Calculated properties

AlInGa4P4Sb2 (P1) | r²SCAN+SOC | average electron effective mass 0.23 mₑ
Si3Ge2Sn (Imm2) | TASK | average electron effective mass 0.31 mₑ
BaPb2S3 (Immm) | DFT (PBEsol) (remark: doubtful) | average electron effective mass 0.25 mₑ
Ba4Te3O (Pm-3m) | r2SCAN meta-GGA | average electron effective mass 0.39 mₑ
Tl2ZrBr5I (I4mm) | DFT (PBEsol) | average electron effective mass 1.13 mₑ
Sc2AlGaW2O12 (P-3) | r2SCAN meta-GGA | average electron effective mass 1.55 mₑ
Ge6SiO8 (F-43m) | WC | average electron effective mass 0.55 mₑ
KGaGeSe4 (I-4) | PBEsol+D3(BJ) | average electron effective mass 0.64 mₑ